(101) surface of α-cristobalite SiO$_{2}$ with 4.9 Q³ silanols/nm², band of the antisymmetric C-H stretch of CH3 bonded to C (the lower in wavenumber of 2 such; 2 modes per cell) at the reacting site after the step O-H* + Hf(MeCp)2Me(OMe) → O-Hf(MeCp)2(OMe)* + CH4, 1.6 nm² cell; rev-vdW-DF2 (remark: not checked against measurements; the product may have lower forms); infrared intensity (per cell, field normal to the surface) 0.4 km/mol
ZnTe (F-43m), slip by 1/6[11-2] on (111), in the glide set, under 2% compressive biaxial strain in the plane; DFT (r2SCAN); slip vector length 2.446 Å
SnCu$_{2}$Li (P6$_{3}$/mmc), r2SCAN structure; HSE06 + Boltzmann transport with a constant mean free path (remark: not checked against measurements); transverse orbital magnetoresistance Δρ/ρ (averaged over three axes, with field times mean free path at 100 T nm) 1.2 %; transverse orbital magnetoresistance Δρ/ρ (averaged over three axes, with field times mean free path at 1000 T nm) 24 %; longitudinal orbital magnetoresistance Δρ/ρ (averaged over three axes, with field times mean free path at 100 T nm) 0.33 %; longitudinal orbital magnetoresistance Δρ/ρ (averaged over three axes, with field times mean free path at 1000 T nm) 6.4 %
Si$_{2}$H$_{6}$* dissociation to 2 SiH$_{3}$* on the Si termination of Mo$_{5}$Si$_{3}$(110); harmonic transition-state theory on r²SCAN+rVV10//rev-vdW-DF2 (remark: the same calculation in rev-vdW-DF2 missed its lab check on barriers; it probably has a faster way to split; a reactant or product has no intact minimum); log10 of the backward rate constant in s⁻¹ (300 °C, per site at unit coverages) -2.3
SiCl4 adsorbed on hydroxylated α-Al2O3(1-102), with 4.1 terminal OH and 4.1 bridging OH per nm², coverage 0.82 per nm², intact; r²SCAN+rVV10 (remark: not checked against measurements; at best metastable, as a reacted form is lower in r2SCAN+rVV10); adsorption energy (negative if bound) -1.21 eV
gaseous α-terpinene⁺, doublet, cation of: 1-isopropyl-4-methyl-1,3-cyclohexadiene; ωB97X-D3(BJ); least positive Hirshfeld charge on one CH3 group 0.07 e; most positive Hirshfeld charge on one CH3 group 0.16 e; least positive Hirshfeld charge on one C atom that bears no H 0.10 e; most positive Hirshfeld charge on one C atom that bears no H 0.11 e; least positive Hirshfeld charge on one CH group 0.04 e; most positive Hirshfeld charge on one CH group 0.10 e
reaction CoCp(CO)* → Co(CO)* + (Cp)* on Co/Si-terminated CoSi(100); harmonic transition-state theory on r²SCAN+rVV10//rev-vdW-DF2 (remark: the same calculation in rev-vdW-DF2 missed its lab check on barriers; the energy of spin polarization is rev-vdW-DF2's; the slab's lower magnetic state isn't used); log10 of the backward rate constant in s⁻¹ (300 °C, per site at unit coverages) 10.5
bare Mo(110) versus amorphous Si$_{3}$N$_{4}$ with surface densities of 4.3 nm⁻² NH$_{2}$ and 4.3 nm⁻² NH, initial uptake of MoCl5 after the inhibitor bis(dimethylamino)dimethylsilane (100 Pa; a layer with a one-molecule gap in each cell wherever it stays), precursor at 10 Pa; transition-state theory on rev-vdW-DF2//r²SCAN+rVV10 (no better than guessing on published processes) (remark: this method missed its lab check on sticking probabilities; first steps on ideal surfaces, not a film's selectivity; one patch of a glass that a learned potential made; the slab has a lower form; this approach missed its lab check on selectivity; uptake on Mo(110) is rough; uptake on Si3N4 may be too high); log10 of the uptake rate on Mo(110) over that on Si3N4 (250 °C) 0.0; log10 of the uptake rate on Mo(110) over that on Si3N4 (400 °C) 0.5
gas-phase reaction Ti(N(CH3)2)3Cp → Ti(N(CH3)2)2Cp + N(CH3)2; a collision-limit estimate on ωB97M-V//PBE0-D3(BJ) with Lindemann falloff (remark: not checked against measurements; unsure, as CCSD(T) disagrees); log10 of an upper bound on the rate constant in s⁻¹ (300 °C, in 100 Pa of N2) -2.9
SiCl4 adsorbed on Co/Si-terminated CoSi2(110); r²SCAN+rVV10//rev-vdW-DF2 (remark: the same calculation in rev-vdW-DF2 missed its lab check); adsorption energy (negative if bound) -0.51 eV; formation energy (against HCl(g), SiH4(g) and H2(g)) -3.83 eV
SiHOC(CH$_{3}$)(CHC(CH$_{3}$)(O)) on the (111) surface of copper; rev-vdW-DF2; net Bader charge on the adsorbate 0.03 e; work function change on adsorption (one adsorbate per 0.9 nm²) -1.05 eV; highest harmonic wavenumber of the adsorbate 3091 cm-1
AlHI on Al-terminated γ-TiAl(110); rev-vdW-DF2 (remark: some starts fell apart, so it may be short-lived); shortest bond from adsorbate Al to surface Al 2.58 Å; shortest bond from adsorbate Al to surface Ti 2.60 Å; shortest bond from adsorbate H to surface Al 1.76 Å; Al-H bond length within the adsorbate 1.79 Å; Al-I bond length within the adsorbate 2.54 Å
amorphous Al$_{2}$O$_{3}$ capacitor with Mo(110) electrodes and 6.2 excess O atoms per nm², O atom (bonded to 2 Al at 1.69 to 1.72 Å with an angle of 141°; 2.5 Å from the defect's centre; 2.6 Å into the amorphous Al2O3 from the electrode's outer plane) at a Mo vacancy (0.3 Å outside the electrode's outer plane) in a stack; PBEsol ΔSCF on r²SCAN geometries (remark: atoms' shifts narrowly missed their lab check; one small model of the interface; the stack has a lower, rebuilt form; the shift's zero is unsure by a few tenths of an eV); core-level O 1s binding-energy shift (relative to the mean line 3 to 5.5 Å from the metal in the amorphous Al2O3 without the defect) -1.67 eV; initial-state part of the O 1s shift (relative to the mean line 3 to 5.5 Å from the metal in the amorphous Al2O3 without the defect) -1.46 eV; final-state (screening) part of the O 1s shift (relative to the mean line 3 to 5.5 Å from the metal in the amorphous Al2O3 without the defect) -0.21 eV
an isolated pair of neutral Se and Pd atoms, lowest electronic state found; scalar-relativistic r²SCAN; highest occupied orbital energy (0.8 Å apart) -6.74 eV; highest occupied orbital energy (0.9 Å apart) -6.03 eV; highest occupied orbital energy (1 Å apart) -5.23 eV; highest occupied orbital energy (1.1 Å apart) -4.89 eV; highest occupied orbital energy (1.2 Å apart) -5.15 eV; highest occupied orbital energy (1.3 Å apart) -5.36 eV
Nb$_{2}$B$_{3}$ (Cmcm), r2SCAN structure, axes c < a < b; r²SCAN + SOC; ballistic conductance per area (across the (001) plane) 0.805 ×10¹⁵ S/m²; ballistic conductance per area (across the (100) plane) 0.709 ×10¹⁵ S/m²; ballistic conductance per area (across the (010) plane) 0.555 ×10¹⁵ S/m²; ballistic conductance per area (across the (110) plane) 0.706 ×10¹⁵ S/m²; ballistic conductance per area (across the (101) plane) 0.731 ×10¹⁵ S/m²; ballistic conductance per area (across the (011) plane) 0.803 ×10¹⁵ S/m²
clean (110) surface of molybdenum, reaction SiH2(NEt2)2 → SiH(NEt2)2* + H* (SiH2(NEt2)2 = bis(diethylamino)silane), 1.12 nm² cell; optB88-vdW//r²SCAN+rVV10 (remark: not checked against measurements); reaction energy (from the separated reactants to the adsorbed products) -3.28 eV
gas-phase dissociative ionization e⁻ + SnCl3(OiPr) → SnCl2(OiPr)⁺ + Cl + 2 e⁻; r²SCAN-D4//ωB97X-D3(BJ) (remark: not checked against measurements); thermochemical threshold energy at 0 K 11.63 eV
indium-doped SiGe (F-43m) with a dopant concentration of 7.3×10²⁰ atoms/cm³ (3.12% of the germanium replaced), ordered alloy, periodic array of neutral dopants, at the undoped r2SCAN lattice, no spin-orbit coupling; HSE06 on r²SCAN geometries (remark: this method missed its lab check); optical effective mass (undoped host with as many holes in rigid bands) 0.323 m_e; unscreened plasma energy (undoped host with as many holes in rigid bands) 1.77 eV
α-Ga$_{2}$O$_{3}$ (R$\bar{3}$c), zinc replacing gallium (Zn$_\text{Ga}$), charge -1, no free-carrier scattering, 1e20 defects/cm³, averaged over directions; HSE06 (partly with r²SCAN force constants) + T-matrix and Boltzmann transport (remark: the same calculation in r2SCAN missed its lab check on dopants that give free carriers; the defect's scattering is probably a little low); lattice thermal conductivity at 300 K (with only the defect's force-constant change) 14.3 W/(m K)
GeO2 on Ge(001) (model 2), O atom (bonded to 3 Ge at 1.85 to 1.95 Å; 1.9 Å from the defect's centre; 1.0 Å into the Ge from the interface) at a Ge dangling bond (backed by two O and one Ge) (charge +1; 0.2 Å into the amorphous GeO2 from the interface) in a stack; PBEsol ΔSCF on HSE06 geometries (remark: atoms' shifts narrowly missed their lab check; one small model of the interface; includes this model's interface dipole); core-level O 1s binding-energy shift (relative to the mean line inside the amorphous GeO2 without the defect) 0.21 eV; initial-state part of the O 1s shift (relative to the mean line inside the amorphous GeO2 without the defect) 1.34 eV; final-state (screening) part of the O 1s shift (relative to the mean line inside the amorphous GeO2 without the defect) -1.13 eV
a-InGaZnO$_{4}$ (cooling rate 270 K/ps), O atom (bonded to 1 In, 1 Ga and 1 Zn at 1.86 to 2.09 Å), defect-free, quenched sample 1; r²SCAN with semicore states (remark: such values missed their lab check; a learned potential made the glass); quadrupole coupling C_Q of ¹⁷O 5.35 MHz
TiSrO$_{3}$ (Pm$\bar{3}$m), cubic perovskite structure, in tension along [111], other stresses relaxed; DFT (r2SCAN) (remark: in r2SCAN the structure is unstable, or nearly so, even before it's strained; run without spin, though a magnetic state lies lower at the highest stress); distance between the Sr-O neighbours that the load stretches most (at 12.5% tensile strain) 2.976 Å; distance between the Sr-O neighbours that the load stretches most (at 15% tensile strain) 3.021 Å; distance between the Sr-O neighbours that the load stretches most (at 17.5% tensile strain) 3.067 Å; distance between the Sr-O neighbours that the load stretches most (at 20% tensile strain) 3.114 Å; distance between the Sr-O neighbours that the load stretches most (at 22.5% tensile strain) 3.160 Å; distance between the Sr-O neighbours that the load stretches most (at 25% tensile strain) 3.208 Å
dissociation step *CH$_{3}$OH → *CH$_{3}$ + *OH on the (110) facet of IrAl terminated by both Al and Ir; rev-vdW-DF2; C-O distance in the transition state (breaking bond) 2.20 Å; magnitude of the transition state's imaginary frequency (rigid slab) 418 cm-1; net Bader charge on the adsorbate in the transition state -0.49 e; zero-point correction to the forward barrier -0.16 eV
Y$_{3}$Ge$_{4}$ (Cmcm), r2SCAN structure, axes a < b < c; DFT (r2SCAN); product ρλ of resistivity and mean free path (constant mean free path, along a) 24.8 ×10⁻¹⁶ Ω m²; product ρλ of resistivity and mean free path (constant mean free path, along b) 39.8 ×10⁻¹⁶ Ω m²; product ρλ of resistivity and mean free path (constant mean free path, along c) 26.7 ×10⁻¹⁶ Ω m²; product ρλ of resistivity and mean free path (constant mean free path, from the conductivity's mean over directions) 29.1 ×10⁻¹⁶ Ω m²